Computed values

r2SCAN+rVV10 gives a-Zr0.37La0.36Hf0.27OxNy (N/(N+O) = 0.3) (remark: a learned potential made the glass; this method failed its lab check; its conductivities tend to be low) an AF thermal conductivity at 600 K of 0.872 W/(m·K).
r2SCAN+rVV10 predicts that a-Ti0.53Ta0.3Nb0.11Si0.06O2.205 (remark: a learned potential made the glass; this method failed its lab check; its conductivities tend to be low) has an AF thermal conductivity at 600 K of 1.05 W/(m·K).
r2SCAN+rVV10 gives amorphous Ti56Ta37Lu7 oxide (remark: a learned potential made the glass; this method failed its lab check; its conductivities tend to be low) an AF thermal conductivity at 100 K of 0.391 W/(m·K), an AF thermal conductivity at 150 K of 0.554 W/(m·K), an AF thermal conductivity at 200 K of 0.676 W/(m·K), an AF thermal conductivity at 250 K of 0.766 W/(m·K), an AF thermal conductivity at 400 K of 0.918 W/(m·K) and an AF thermal conductivity at 500 K of 0.968 W/(m·K).
r2SCAN+rVV10 gives a-Hf0.42Al0.25La0.21Zr0.12O1.77 (remark: a learned potential made the glass; this method failed its lab check; its conductivities tend to be low) an AF thermal conductivity at 600 K of 0.949 W/(m·K).
r2SCAN+rVV10 gives a-Ta0.57La0.43O2.07 (remark: a learned potential made the glass; this method failed its lab check; its conductivities tend to be low) an AF thermal conductivity at 600 K of 0.768 W/(m·K).
r2SCAN+rVV10 predicts that a-B0.37N0.32H0.31 (2.405 g/cc) (remark: a learned potential made the glass; the glass is under strong stress; this method failed its lab check; its conductivities tend to be low) has an AF thermal conductivity at 100 K of 0.430 W/(m·K), an AF thermal conductivity at 150 K of 0.752 W/(m·K), an AF thermal conductivity at 200 K of 1.05 W/(m·K), an AF thermal conductivity at 250 K of 1.30 W/(m·K), an AF thermal conductivity at 400 K of 1.82 W/(m·K) and an AF thermal conductivity at 500 K of 2.04 W/(m·K).
r2SCAN+rVV10 predicts that amorphous C34Si29H19N18 at 2.584 g/cm³ (remark: a learned potential made the glass; this method failed its lab check; its conductivities tend to be low) has an AF thermal conductivity at 100 K of 0.462 W/(m·K), an AF thermal conductivity at 150 K of 0.743 W/(m·K), an AF thermal conductivity at 200 K of 0.951 W/(m·K), an AF thermal conductivity at 250 K of 1.10 W/(m·K), an AF thermal conductivity at 400 K of 1.35 W/(m·K) and an AF thermal conductivity at 500 K of 1.43 W/(m·K).
r2SCAN+rVV10 predicts that a-Ti0.23Ta0.22Te0.55O2.11 (remark: a learned potential made the glass; this method failed its lab check; its conductivities tend to be low) has an AF thermal conductivity at 100 K of 0.321 W/(m·K), an AF thermal conductivity at 150 K of 0.428 W/(m·K), an AF thermal conductivity at 200 K of 0.505 W/(m·K), an AF thermal conductivity at 250 K of 0.561 W/(m·K), an AF thermal conductivity at 400 K of 0.656 W/(m·K) and an AF thermal conductivity at 500 K of 0.686 W/(m·K).
r2SCAN+rVV10 predicts that amorphous Hf50La39Si11 oxynitride with 47% N (remark: a learned potential made the glass; this method failed its lab check; its conductivities tend to be low) has an AF thermal conductivity at 600 K of 0.782 W/(m·K).
r2SCAN+rVV10 predicts that a-Sn0.65Zn0.25Ga0.1O1.7 (remark: a learned potential made the glass; this method failed its lab check; its conductivities tend to be low) has an AF thermal conductivity at 600 K of 0.943 W/(m·K).
r2SCAN+rVV10 gives a-Si0.28Sr0.26Al0.23Zr0.23O1.625 (remark: a learned potential made the glass; this method failed its lab check; its conductivities tend to be low) an AF thermal conductivity at 100 K of 0.379 W/(m·K), an AF thermal conductivity at 150 K of 0.506 W/(m·K), an AF thermal conductivity at 200 K of 0.594 W/(m·K), an AF thermal conductivity at 250 K of 0.656 W/(m·K), an AF thermal conductivity at 400 K of 0.760 W/(m·K) and an AF thermal conductivity at 500 K of 0.794 W/(m·K).
r2SCAN+rVV10 gives a-La0.76Ba0.18Hf0.06O1.44 (remark: a learned potential made the glass; this method failed its lab check; its conductivities tend to be low) an AF thermal conductivity at 100 K of 0.427 W/(m·K), an AF thermal conductivity at 150 K of 0.541 W/(m·K), an AF thermal conductivity at 200 K of 0.610 W/(m·K), an AF thermal conductivity at 250 K of 0.653 W/(m·K), an AF thermal conductivity at 400 K of 0.711 W/(m·K) and an AF thermal conductivity at 500 K of 0.727 W/(m·K).
r2SCAN+rVV10 gives amorphous Si83Al17 oxynitride with 5% N (remark: a learned potential made the glass; this method failed its lab check; its conductivities tend to be low) an AF thermal conductivity at 600 K of 1.18 W/(m·K).
r2SCAN+rVV10 gives a-In0.38Al0.29Sn0.17Ga0.16O1.585 (remark: a learned potential made the glass; this method failed its lab check; its conductivities tend to be low) an AF thermal conductivity at 600 K of 0.952 W/(m·K).
r2SCAN+rVV10 gives amorphous Si75Ca25 oxynitride with 51% N (remark: a learned potential made the glass; this method failed its lab check; its conductivities tend to be low) an AF thermal conductivity at 100 K of 0.430 W/(m·K), an AF thermal conductivity at 150 K of 0.633 W/(m·K), an AF thermal conductivity at 200 K of 0.780 W/(m·K), an AF thermal conductivity at 250 K of 0.887 W/(m·K), an AF thermal conductivity at 400 K of 1.08 W/(m·K) and an AF thermal conductivity at 500 K of 1.14 W/(m·K).
r2SCAN+rVV10 gives a-Hf0.88Mg0.12O1.88 (remark: a learned potential made the glass; this method failed its lab check; its conductivities tend to be low) an AF thermal conductivity at 100 K of 0.401 W/(m·K), an AF thermal conductivity at 150 K of 0.557 W/(m·K), an AF thermal conductivity at 200 K of 0.677 W/(m·K), an AF thermal conductivity at 250 K of 0.765 W/(m·K), an AF thermal conductivity at 400 K of 0.908 W/(m·K) and an AF thermal conductivity at 500 K of 0.952 W/(m·K).